{"compound": "Cd3S2Se", "space_group": "P63mc", "method": "HSE06 hybrid DFT", "calculated band gap Eg [eV]": 1.79}
{"compound": "Ba4SnF10", "space_group": "I4/m", "system": "(100) surface, 9.6 Å film", "method": "HSE06 hybrid DFT", "calculated band gap Eg [eV]": 3.55}